formula & space group & theory & remark & excess enthalpy over a mechanical mixture of Immm NbMo3 and Immm WMo3 [meV per atom] \\
\hline
NbW2Mo9 & Immm, orthorhombic & r2SCAN-L & doubtful: it includes the strain energy of another functional's geometry & -4.387 \\